Relaxed structures from a DFT study of an ordered monolayer of the amine C18H39N (R-NH2 → RNH2*, R = octadecyl) on bare WC(0001), ending in W

They can include metastable forms, forms that only their symmetry keeps from distorting, and reference structures, such as a clean host or a free molecule. Many lattices were held, and may come from another functional. Learned potentials proposed many of the starting structures, and made any amorphous part.

A slab (57 C, 78 H, 2 N and 28 W atoms), relaxed in rev-vdW-DF2 with the first 21 atoms held:
165
Lattice="-5.0353 5.8142 0 -2.5176 -7.2678 0 0 0 54" pbc="T T F"
W -2.518 -4.361 1
W -5.035 -2.907 1
W -2.518 -1.454 1
W -5.035 0 1
W 0 0 1
W -2.518 1.454 1
W -5.035 2.907 1
C -3.357 -5.814 2.416
C -3.357 -2.907 2.416
C -5.875 -1.454 2.416
C -0.839 -1.454 2.416
C -3.357 0 2.416
C -5.875 1.454 2.416
C -3.357 2.907 2.416
W -2.518 -4.361 3.833
W -5.035 -2.907 3.833
W -2.518 -1.454 3.833
W -5.035 0 3.833
W 0 0 3.833
W -2.518 1.454 3.833
W -5.035 2.907 3.833
C -3.358 -5.815 5.262
C -3.356 -2.907 5.26
C -5.875 -1.453 5.261
C -0.838 -1.453 5.261
C -3.355 0.001 5.263
C -5.873 1.452 5.261
C -3.356 2.906 5.261
W -2.52 -4.366 6.686
W -5.038 -2.908 6.684
W -2.514 -1.45 6.686
W -5.033 0 6.689
W -0.002 0.003 6.687
W -2.517 1.453 6.691
W -5.034 2.908 6.687
C -3.367 -5.83 8.148
C -3.359 -2.909 8.107
C -5.895 -1.45 8.128
C -0.834 -1.433 8.129
C -3.346 0.018 8.138
C -5.874 1.45 8.118
C -3.353 2.895 8.129
W -2.504 -4.349 9.472
W -5.028 -2.897 9.469
W -2.54 -1.477 9.477
W -5.03 -0.009 9.485
W -5.054 2.911 9.473
W -2.52 1.478 9.559
W -5.026 5.802 9.556
N -0.072 -0.025 11.852
N -2.627 1.655 11.914
H -2.579 -6.286 12.042
H -4.59 -3.622 12.035
H -1.023 -0.384 11.999
H -3.626 1.9 11.976
H -3.26 -4.7 12.186
H -5.684 -2.023 12.359
H -2.534 0.747 12.385
C -4.307 -4.567 12.53
H -4.42 4.028 12.721
C -6.698 -2.163 12.772
H -3.744 -2.338 13.748
H -6.377 0.467 13.68
C -4.338 -4.39 14.044
H -4.939 -0.476 14.046
H -2.407 -3.417 14.101
C -6.761 -1.618 14.201
C -3.45 -3.188 14.395
C -5.985 -0.308 14.368
H -2.857 3.045 14.389
H -0.264 -0.033 14.509
H -3.98 -5.303 14.56
H -6.337 -2.369 14.893
H -5.355 2.233 15.309
H -2.846 -0.718 15.366
H -4.04 1.141 15.749
H -1.523 -1.796 15.814
C -5.996 0.222 15.801
C -3.475 -2.727 15.85
C -5.077 1.425 16.014
H -1.994 -5.33 16.094
H -4.509 -2.469 16.146
C -2.562 -1.52 16.076
H -3.168 -3.554 16.519
H -5.689 -0.59 16.49
H -1.886 1.015 16.991
H -4.385 3.944 16.972
C -5.104 1.96 17.447
H -3.114 2.811 17.439
C -2.594 -0.967 17.5
H -0.608 -0.106 17.465
C -1.64 0.209 17.711
H -6.134 2.269 17.705
C -4.146 3.128 17.682
H -3.625 -0.657 17.754
H -4.856 1.139 18.148
H -2.341 -1.774 18.214
H -3.451 -4.527 18.638
H -5.963 -1.621 18.625
H -2.192 -5.667 19.118
H -4.707 -2.762 19.109
C -1.674 0.769 19.133
C -4.188 3.674 19.109
C -5.738 -2.434 19.343
H -5.218 3.999 19.349
C -3.222 -5.339 19.356
H -2.703 1.095 19.376
H -3.96 2.858 19.822
H -1.442 -0.042 19.85
H -2.514 -2.811 20.295
H -5.035 0.092 20.286
C -3.262 -4.783 20.779
C -5.784 -1.88 20.767
H -3.783 -1.053 20.77
H -6.296 1.859 20.777
H -4.292 -4.454 21.017
C -2.291 -3.626 21.012
H -6.814 -1.552 21.001
C -4.813 -0.723 21.003
H -3.038 -5.597 21.497
H -5.562 -2.694 21.484
H -4.103 1.796 21.95
H -1.581 -1.106 21.957
C -2.337 -3.074 22.436
C -4.861 -0.172 22.427
H -2.856 0.646 22.433
H -5.369 3.56 22.44
H -3.366 -2.742 22.668
C -1.362 -1.922 22.674
H -5.89 0.161 22.659
C -3.885 0.98 22.667
H -4.643 -0.989 23.142
H -2.119 -3.89 23.151
H -0.666 0.601 23.589
H -3.187 3.502 23.581
H -4.445 -4.902 24.059
H -6.958 -1.988 24.065
C -1.403 -1.364 24.097
C -3.926 1.538 24.09
H -2.432 -1.033 24.334
C -0.432 -0.204 24.312
H -4.954 1.869 24.326
C -2.954 2.697 24.305
H -1.176 -2.173 24.819
H -3.701 0.728 24.812
H -2.288 -4.928 25.166
H -4.807 -2.027 25.16
H -3.513 -3.126 25.629
H -6.027 -0.211 25.634
C -0.451 0.372 25.728
C -2.974 3.274 25.721
C -2.016 -5.711 25.9
C -4.538 -2.81 25.894
H -1.481 0.687 25.982
H -4.003 3.591 25.974
H -2.717 2.482 26.45
H -0.193 -0.42 26.455
C -2.023 -5.117 27.307
C -4.545 -2.216 27.301
H -3.887 -1.334 27.372
H -6.406 1.583 27.377
H -3.039 -4.81 27.601
H -5.559 -1.903 27.593
H -4.2 -2.949 28.047
H -6.708 -0.034 28.052

A slab (57 C, 78 H, 2 N and 28 W atoms), relaxed in rev-vdW-DF2 with the first 21 atoms held:
165
Lattice="-7.5529 -7.2678 0 2.5176 -4.3607 0 0 0 54" pbc="T T F"
W -5.035 -8.721 1
W -2.518 -7.268 1
W -5.035 -5.814 1
W 0 -5.814 1
W -2.518 -4.361 1
W 0 -2.907 1
W 0 0 1
C -3.357 -8.721 2.416
C -5.874 -7.268 2.416
C -0.839 -7.268 2.416
C -3.357 -5.814 2.416
C -0.839 -4.361 2.416
C 1.678 -2.907 2.416
C -0.839 -1.454 2.416
W -5.035 -8.721 3.833
W -2.518 -7.268 3.833
W -5.035 -5.814 3.833
W 0 -5.814 3.833
W -2.518 -4.361 3.833
W 0 -2.907 3.833
W 0 0 3.833
C -3.357 -8.722 5.261
C -5.875 -7.268 5.262
C -0.839 -7.269 5.26
C -3.358 -5.815 5.261
C -0.839 -4.361 5.261
C 1.679 -2.907 5.261
C -0.839 -1.454 5.261
W -5.035 -8.72 6.69
W -2.52 -7.27 6.687
W -5.036 -5.813 6.686
W 0.004 -5.814 6.686
W -2.517 -4.361 6.687
W 0 -2.907 6.684
W 0.001 0 6.69
C -3.348 -8.732 8.132
C -0.836 -7.27 8.116
C -5.866 -7.248 8.131
C -3.377 -5.814 8.131
C -0.83 -4.342 8.128
C 1.662 -2.904 8.124
C -0.833 -1.468 8.133
W -5.036 -8.715 9.474
W -2.506 -7.252 9.479
W -0.023 -5.82 9.476
W -2.509 -4.375 9.479
W 2.51 -4.361 9.476
W -5.038 -5.805 9.563
W 0.017 -2.911 9.554
N -5.117 -5.81 11.896
N -0.175 -2.835 11.857
H -1.19 -2.656 11.884
H -6.098 -6.086 12.001
H -2.367 -8.092 12.116
H 0.289 -1.949 12.091
H -4.555 -6.628 12.162
H 2.202 -4.305 12.235
H -0.165 -4.851 12.415
H -2.689 -4.969 12.559
C -4.804 -4.635 12.753
C 0.179 -3.883 12.834
C 1.665 -3.944 13.143
H -5.498 -10.195 13.342
C -3.411 -4.714 13.363
H -3.044 -8.908 13.558
H -3.135 -3.702 13.721
H -0.375 -3.711 13.778
H -6.069 -8.265 13.89
H -0.981 -1.497 14.144
H -3.519 -6.733 14.184
C 1.939 -4.845 14.345
H -1.148 -5.956 14.41
C -3.289 -5.705 14.526
C -6.66 -7.863 14.738
H -6.248 -6.854 14.932
C -1.904 -5.687 15.171
H 1.367 -4.471 15.215
H -4.053 -5.462 15.292
H -1.667 -4.649 15.481
H -4.433 -9.372 15.595
H 0.642 -2.469 15.785
C -6.468 -8.739 15.975
H -1.974 -7.651 16.086
H -2.123 -2.466 16.23
C -5.016 -8.909 16.414
C -1.752 -6.607 16.381
H -4.558 -7.916 16.58
H 0.501 -1.042 16.812
C -0.353 -6.538 16.995
H -2.505 -6.338 17.148
H -5.398 -6.127 17.326
H -0.122 -5.486 17.259
H -5.371 -10.73 17.529
C -4.882 -9.748 17.684
H -2.942 -4.105 17.977
H -0.557 -3.35 18.04
C -3.437 -9.967 18.129
C -2.691 -3.056 18.231
H -2.937 -8.988 18.253
H -5.446 -9.261 18.502
C -1.277 -3.002 18.807
H -0.9 -7.109 19.009
H -1.004 -1.949 19.02
H -3.865 -7.213 19.066
H -6.358 -7.371 19.319
C -5.835 -6.399 19.431
H 0.995 -4.285 19.849
C -4.39 -6.645 19.859
H -3.86 -5.675 19.935
H -1.429 -4.875 19.878
C -1.108 -3.833 20.077
H -3.854 -10.223 20.237
C 0.323 -3.848 20.613
H -2.31 -8.248 20.812
H 0.675 -2.808 20.762
H -1.791 -3.449 20.86
H -4.804 -8.356 21.122
C -4.262 -7.391 21.187
C -2.811 -7.648 21.595
H -2.266 -6.684 21.63
H 0.002 -0.889 21.654
H 0.057 -5.643 21.791
C 0.468 -4.622 21.923
H -4.772 -6.815 21.982
C 1.911 -4.723 22.414
H -5.206 -10.975 22.496
H -3.242 -4.866 22.57
H -0.156 -4.142 22.702
H -3.219 -9.315 22.916
C -2.67 -8.352 22.944
C -3.735 -4.246 23.345
H -3.186 -3.283 23.354
H -6.025 -9.106 23.459
H -3.166 -7.748 23.727
H -0.956 -2.073 23.693
C -0.474 -1.077 23.759
C -6.579 -8.516 24.214
H -6.084 -7.524 24.243
H -1.638 -5.796 24.355
H 1.477 -4.878 24.528
H -4.134 -5.884 24.704
C -3.587 -4.919 24.709
C -2.134 -5.16 25.115
H -1.586 -4.197 25.102
H -4.466 -10.007 25.276
H -4.084 -4.298 25.478
C -6.444 -9.183 25.582
H 0.598 -2.898 25.563
C -4.992 -9.376 26.019
H -4.473 -8.398 26.003
H -0.003 -6.659 26.145
H 0.574 -1.31 26.34
H -2.527 -6.768 26.505
C -1.982 -5.804 26.494
C -0.523 -6.031 26.887
H 0.021 -5.073 26.947
H -5.366 -6.462 27.105
H -2.479 -5.167 27.249
H -5.368 -10.976 27.422
C -4.847 -10 27.407
C -5.907 -5.826 27.825
H -2.864 -9.217 27.868
H -0.435 -6.525 27.868
H -5.37 -9.365 28.146
H -5.823 -6.295 28.818
